MgZr2N (R-3m) / DFT-r2SCAN / mean phonon frequency (Mg): 199 cm-1 / mean phonon frequency (Zr): 175 cm-1 / mean phonon frequency (N): 451 cm-1
Sr<sub>4</sub>BiO<sub>6</sub> (R-3c, #167) / DFT-r2SCAN / mean phonon frequency: 214 cm-1 / Debye temperature of the mean phonon frequency: 411 K / widest phonon gap: 0 cm-1 / zero point energy: 39.8 meV/atom / isochoric specific heat at 298 K: 0.376 J/(g K)
C<sub>2</sub>H<sub>7</sub>N<sub>4</sub>SBr (P-1, #2) / r2SCAN+rVV10 / mean phonon frequency (C): 943 cm-1 / mean phonon frequency (H): 1678 cm-1 / mean phonon frequency (N): 690 cm-1 / mean phonon frequency (S): 243 cm-1 / mean phonon frequency (Br): 75 cm-1
CrNbF<sub>6</sub> (P-1, #2) / r2SCAN+U / mean phonon frequency (Cr): 236 cm-1 / mean phonon frequency (Nb): 244 cm-1 / mean phonon frequency (F): 282 cm-1
La<sub>3</sub>UO<sub>6</sub>Cl<sub>3</sub> (P6<sub>3</sub>/m, #176) / DFT-r2SCAN / mean phonon frequency (La): 120 cm-1 / mean phonon frequency (U): 158 cm-1 / mean phonon frequency (O): 382 cm-1 / mean phonon frequency (Cl): 159 cm-1
LuCu<sub>2</sub>Si<sub>2</sub> (I4/mmm, #139) / DFT-r2SCAN / mean phonon frequency (Lu): 99 cm-1 / mean phonon frequency (Cu): 161 cm-1 / mean phonon frequency (Si): 327 cm-1
sarcopside-type Ni<sub>3</sub>(PO<sub>4</sub>)<sub>2</sub> (P2<sub>1</sub>/c, #14) / r2SCAN+U / mean phonon frequency (Ni): 216 cm-1 / mean phonon frequency (P): 636 cm-1 / mean phonon frequency (O): 529 cm-1
LaAlIrO<sub>6</sub> (P-31c, #163) / DFT-r2SCAN / mean phonon frequency (La): 111 cm-1 / mean phonon frequency (Al): 396 cm-1 / mean phonon frequency (Ir): 202 cm-1 / mean phonon frequency (O): 453 cm-1
Sr3YFeO6 (R-3c) / r2SCAN+U / mean phonon frequency (Sr): 143 cm-1 / mean phonon frequency (Y): 207 cm-1 / mean phonon frequency (Fe): 247 cm-1 / mean phonon frequency (O): 360 cm-1
YCuHfS<sub>4</sub> (Imma, #74) / DFT-r2SCAN / mean phonon frequency: 196 cm-1 / Debye temperature of the mean phonon frequency: 376 K / widest phonon gap: 0 cm-1 / zero point energy: 36.5 meV/atom / isochoric specific heat at 298 K: 0.348 J/(g K)
TeO<sub>3</sub> (Pnma, #62) / DFT-r2SCAN / mean phonon frequency (Te): 261 cm-1 / mean phonon frequency (O): 467 cm-1
Ag<sub>3</sub>Mg<sub>2</sub>PtO<sub>6</sub> (C2/m, #12) / DFT-r2SCAN / mean phonon frequency: 339 cm-1 / Debye temperature of the mean phonon frequency: 651 K / widest phonon gap: 0 cm-1 / zero point energy: 63.1 meV/atom / isochoric specific heat at 298 K: 0.351 J/(g K)
Ca(N<sub>3</sub>)<sub>2</sub>·2H<sub>2</sub>O (P2<sub>1</sub>/c, #14) / r2SCAN+rVV10 / mean phonon frequency (Ca): 198 cm-1 / mean phonon frequency (O): 409 cm-1 / mean phonon frequency (N): 648 cm-1 / mean phonon frequency (H): 1655 cm-1
FeCo (Fd-3m) / DFT-r2SCAN / mean phonon frequency (Fe): 233 cm-1 / mean phonon frequency (Co): 218 cm-1
ZnAl<sub>2</sub>GeN<sub>4</sub> (I-42m, #121) / DFT-r2SCAN / mean phonon frequency (Zn): 195 cm-1 / mean phonon frequency (Al): 432 cm-1 / mean phonon frequency (Ge): 285 cm-1 / mean phonon frequency (N): 613 cm-1
GdOF (R-3m, #166) / DFT-r2SCAN / mean phonon frequency (Gd): 142 cm-1 / mean phonon frequency (O): 413 cm-1 / mean phonon frequency (F): 274 cm-1